[MACE-MPA-0 (machine-learned potential)] rhombohedral Mg3 O7 Zn4 in R3m, R3m-ordered, unlike-pair fraction 29%: elastic tensor component C44 = 38.19 GPa, Voigt-Reuss-Hill Poisson ratio ν_VRH = 0.338, isotropic aggregate VP = 6.540 km/s, transverse sound velocity vt of the polycrystalline aggregate = 3.236 km/s, elastic Debye temperature θD = 468.1 K
[GGA-PBEsol] tetragonal Fe1 Mn1 Sn4 in I422: volume per atom = 18.4 Å³ per atom
[GGA-PBEsol] rhombohedral Cd1 Sn1 Te2 in R-3m: enthalpy of formation = -0.28 eV/atom
[GGA-PBE] hexagonal Au1 Pt1 in P-6m2: volume per atom = 16.8 Å³ per atom
[PBE+D3(BJ)] orthorhombic Al1 B1 N2 in Amm2, at p = 4 GPa: cell length a = 5.762 angstrom, cell parameter along the b axis = 2.758 angstrom, cell length c = 14.95 angstrom, ρ_calc = 2.760 g/cm³, avg. NN distance rNN = 1.554 angstrom, smallest first-neighbour distance of boron = 1.375 angstrom
[rev-vdW-DF2] orthorhombic As1 O4 P1 in Pnma, (001)-plane biaxial strain: -2.4%, cell clamped out of plane: directionally averaged hole effective mass (harmonic mean) = 2.758 m₀
[DFT-LDA] tetragonal Co1 Ni1 Si1 Ta1 in P4mm: enthalpy of formation = -0.35 eV/atom
[PET-OMat-S (machine-learned potential)] Mg10ZnPb in P-62m: enthalpy of formation = -0.01 eV/atom